rhombohedral NaAg$_2$ScCl$_6$ in R3 by G0W0+BSE => electron–hole binding energy of the lowest direct excitonic state 1.161 eV, lowest dipole-allowed exciton energy 4.086 eV, index of refraction at 589 nm (excitons included) 1.881